First-principles data

Within rev-vdW-DF2//r²SCAN+rVV10, the reaction NH3 → NH2* + H* (dissociative adsorption) on bare α-quartz SiO2(0001), closed by siloxane bridges (1.44 nm² cell) (remark: r2SCAN+rVV10 missed its lab check on barriers; another bond may react more easily; may be largely strain; the saddle may be that of another motion) is found to have an activation barrier, largest rise from a minimum to a saddle of 2.22 eV, an energy of the transition state with respect to the infinitely separated reactants of 2.01 eV, a reverse barrier, largest rise from a minimum to a saddle of 0.39 eV and an effective barrier (largest climb from any state to a later one along the reaction path) of 2.22 eV.
Hg incorporated on the Hf sublattice (Hg_Hf) in monoclinic HfO2 (charge -1, spin 1/2, about C1 symmetry, nucleus: O with 3 Hf at 2.14 to 2.21 Å and 1 Hg at 2.21 Å, 4.36 Å from the atom with the most spin) was studied in r²SCAN on HSE06 geometries (remark: in a test radical the isotropic part was over 25% off the all-electron value), where its isotropic hyperfine parameter a for ¹⁷O equals -33.8 MHz and its axial component of the ¹⁷O hyperfine tensor, (A∥ − A_iso)/2 equals -17.8 MHz.
Within PW6B95-D3(BJ)//ωB97X-D3(BJ), an intermediate of the gas-phase ligand exchange MoHCp(CO)3 + AlCl3 → MoHCl(CO)3 + AlCpCl2 (singlet state, old and new bonds both present) (remark: not checked against measurements) is found to have a ΔH_298 with respect to the isolated reactants of 11.2 kJ/mol.
Within r2SCAN meta-GGA, InGaZnO4 (R3m) with Sc on 6.25% of the Ga sites (7.7×10²⁰ cm⁻³) (crystal with Ga and Zn in separate layers, periodic array of neutral dopants, at the undoped r2SCAN lattice) (remark: not checked against measurements) is found to have an average relative change in lattice parameter for an unconstrained cell of 0.157 %, a c-axis lattice strain upon cell relaxation of 0.189 %, a lattice strain perpendicular to the c axis upon cell relaxation of 0.141 %, a doping-induced linear strain coefficient β (ε = βN) of 2.05 Å³ and a calculated ΔE_g from dopant-induced strain only of -0.019 eV.